Formula & Symmetry & System & Functional & Remark & Result & experimental value \\
\hline
In$_{2}$TlMn$_{3}$Ti$_{6}$ & Cmmm, #65 & - & r²SCAN & - & ΔE$_{f}$ -0.15 eV/atom & - \\
Cu$_{2}$Sn$_{3}$Al & Fmm2, #42 & -3.6% uniaxial strain parallel to [010] & r²SCAN & without LO-TO splitting & maximum zone-center phonon frequency (no LO-TO splitting) 201 cm^-1 & - \\
SnPd$_{2}$Y & Fm-3m, #225 & pressurized to 7.5 GPa & r²SCAN & - & cell parameter a 6.630 Å; mass density 9.584 g/cc; average nearest-neighbor distance 2.871 Å; shortest center-to-vertex distance in the Pd coordination polyhedron 2.871 Å; distance from palladium to the furthest atom in its first coordination sphere 2.871 Å; ΔV/V -5.339 % & SnPd2Y (MnCu2Al type, Fm-3m) at ambient pressure: a = 6.702 Å \\
Pt$_{2}$MgCaO$_{6}$ & R3, #146 & - & r²SCAN & - & static ε$_{r}$ 13.6 & - \\
Sr2AuN & R3m & - & GW (G0W0 from r2SCAN) & - & calculated band gap E$_{g}$ 0.98 eV & - \\
InPd$_{2}$Mn & Fm-3m, #225 & pressurized to 10 GPa & PBEsol & - & lowest zone-center optical phonon frequency (negative if imaginary) 142.3 cm^-1 & - \\
ordered AgAl$_{0.5}$In$_{0.5}$ & R3m, #160 & - & HSE06 & - & calculated band gap E$_{g}$ 0.00 eV & - \\
Zn$_{2}$Cd$_{2}$SeTe$_{3}$ & P3m1, #156 & - & TASK & - & calculated minimum direct energy gap 1.414 eV & - \\
ZrHf$_{3}$Ge$_{4}$Sb$_{4}$ & I4mm, #107 & pressurized to 4 GPa & r²SCAN & without LO-TO splitting & maximum zone-center phonon frequency (no LO-TO splitting) 231 cm^-1 & - \\
Zn$_{2}$SiGePAs$_{3}$ & P1, #1 & - & PBEsol+SOC & doubtful & electron effective mass 0.16 m0 & - \\
InCs$_{2}$Sb & Amm2, #38 & - & PBEsol & - & ΔE$_{f}$ -0.34 eV/atom & - \\
ordered CdS$_{0.75}$Te$_{0.25}$ & Amm2, #38 & - & Stillinger-Weber (force field) & - & atomic volume 26.9 Å³/atom & - \\
Mo$_{2}$AlInO$_{8}$ & P-3m1, #164 & -0.5% (0001) biaxial strain & TPSS & - & calculated minimum direct energy gap 3.426 eV & - \\
Fe2As2O7 & C2/m & - & vdW-DF-cx & - & DOS near E$_{F}$ (about ±0.4 eV) 0.471 states/eV per atom; spin polarization around the Fermi energy -88.47 %; largest local magnetic moment (spin contribution) 3.730 Bohr magnetons & - \\
AlCuRhSc & F-43m, #216 & - & PET-OMAD-S (machine-learned potential) & - & speed of sound (longitudinal, polycrystalline) 5.345 km/s; speed of sound (shear waves, polycrystal) 2.527 km/s; elastic-constant Debye temperature T$_{D}$ 346.3 K & - \\
Hf2ZrCN2 & P3m1 & - & PBEsol & - & lowest zone-center optical phonon frequency (negative if imaginary) 103.8 cm^-1 & - \\
MnHf$_{2}$N & Cmcm, #63 & - & r²SCAN & - & magnetic moment 0.91 μB/atom & - \\
ordered Hg$_{0.25}$Zn$_{0.75}$Se & P-43m, #215 & at the lattice parameters of HgZn$_{3}$S$_{4}$ & EV93 & - & ε$_{∞}$ (isotropic average) 7.072; n$_{avg}$ (long-wavelength limit, mean over directions) 2.659; optical birefringence (extraordinary minus ordinary) 0.000 & - \\
PtCu$_{3}$ & Pmm2, #25 & - & r²SCAN & - & DOS near E$_{F}$ (about ±0.2 eV) 0.304 states/eV per atom; Fermi-surface average of v$_{F}$ 6.917 10⁵ m/s; orientationally averaged unscreened plasma frequency 6.130 eV; direction-averaged ρλ 10.56 10⁻¹⁶ Ω m² & - \\
LiNaK$_{2}$Se$_{2}$ & P-4m2, #115 & - & HSE06 & - & calculated minimum direct energy gap 3.356 eV & - \\
BaAu$_2$GeTe$_4$ & #23 & - & r²SCAN & - & lowest zone-center optical phonon frequency (negative if imaginary) 16.87 cm^-1 & - \\
CsNO$_{2}$ (cesium nitrite) & Amm2, #38 & - & HSE06 & - & ΔE$_{f}$ -0.91 eV/atom & CsNO2 (Pm-3m): formation enthalpy -85 kcal/mol (298 K) \\
Mo$_{5}$Ta$_{4}$ & P-3m1, #164 & - & MACE-MPA-0 (machine-learned potential) & - & lowest zone-center optical phonon frequency (negative if imaginary) 108.8 cm^-1 & - \\
Nb$_{2}$Hf$_{2}$CN$_{2}$ & Imm2, #44 & - & MACE-MPA-0 (machine-learned potential) & without LO-TO splitting & maximum zone-center phonon frequency (no LO-TO splitting) 562 cm^-1 & - \\